Simulation summary

junction between In0.1875Al0.125Ga0.6875As0.875Sb0.125 and In0.4375Al0.125Ga0.4375As (substrate: GaAs(001)) by HSE06+SOC => CBO (In0.4375Al0.125Ga0.4375As relative to In0.1875Al0.125Ga0.6875As0.875Sb0.125) -0.143 eV, VBO (In0.1875Al0.125Ga0.6875As0.875Sb0.125 relative to In0.4375Al0.125Ga0.4375As) 0.145 eV, computed Eg(In0.1875Al0.125Ga0.6875As0.875Sb0.125) 1.00 eV, computed Eg(In0.4375Al0.125Ga0.4375As) 1.00 eV
junction between AlGaAs (6.25% Al) and InAlP (75% In) (substrate: GaAs(001)) by HSE06+SOC => CBO (In0.75Al0.25P relative to Al0.0625Ga0.9375As) 0.155 eV, VBO (Al0.0625Ga0.9375As relative to In0.75Al0.25P) 0.474 eV, computed Eg(Al0.0625Ga0.9375As) 1.37 eV, computed Eg(In0.75Al0.25P) 2.00 eV
junction between β-(Al0.625Ga0.375)2O3 and β-Ga2O3 (substrate: β-Al0.75Ga1.25O3(001)) by a dielectric-dependent hybrid+SOC => CBO (β-Ga2O3 relative to β-(Al0.625Ga0.375)2O3) -1.17 eV, computed Eg(β-(Al0.625Ga0.375)2O3) 6.57 eV, computed Eg(β-Ga2O3) 5.21 eV
junction between CdSTe (18.75% Te) and CdS (substrate: CdS0.8125Te0.1875(001)) by HSE06+SOC => CBO (CdS relative to CdS0.8125Te0.1875) -0.0266 eV, VBO (CdS0.8125Te0.1875 relative to CdS) 0.491 eV, computed Eg(CdS0.8125Te0.1875) 1.53 eV, computed Eg(CdS) 2.00 eV
Al0.1875Ga0.8125As/GaAs0.8125P0.1875 on GaAs(001) by HSE06+SOC => CBO (GaAs0.8125P0.1875 relative to Al0.1875Ga0.8125As) -0.0243 eV, VBO (Al0.1875Ga0.8125As relative to GaAs0.8125P0.1875) -0.0503 eV, computed Eg(Al0.1875Ga0.8125As) 1.53 eV, computed Eg(GaAs0.8125P0.1875) 1.46 eV
junction between AlN and AlGaN (81.25% Al) (substrate: Al0.1875Ga0.8125N(0001)) by HSE06+SOC => CBO (Al0.8125Ga0.1875N relative to AlN) -0.359 eV, computed Eg(AlN) 5.18 eV, computed Eg(Al0.8125Ga0.1875N) 4.77 eV
junction between GaAsSb (81.25% Sb) and GaSb (substrate: GaSb(001)) by HSE06+SOC => CBO (GaSb relative to GaAs0.1875Sb0.8125) 0.244 eV, VBO (GaAs0.1875Sb0.8125 relative to GaSb) -0.0259 eV, computed Eg(GaAs0.1875Sb0.8125) 0.371 eV, computed Eg(GaSb) 0.589 eV
junction between In0.1875Al0.3125Ga0.5As0.3125Sb0.6875 and In0.0625Al0.6875Ga0.25As0.0625Sb0.9375 (substrate: GaSb(001)) by HSE06+SOC => CBO (In0.0625Al0.6875Ga0.25As0.0625Sb0.9375 relative to In0.1875Al0.3125Ga0.5As0.3125Sb0.6875) 0.503 eV, VBO (In0.1875Al0.3125Ga0.5As0.3125Sb0.6875 relative to In0.0625Al0.6875Ga0.25As0.0625Sb0.9375) 0.0505 eV, computed Eg(In0.1875Al0.3125Ga0.5As0.3125Sb0.6875) 0.798 eV, computed Eg(In0.0625Al0.6875Ga0.25As0.0625Sb0.9375) 1.35 eV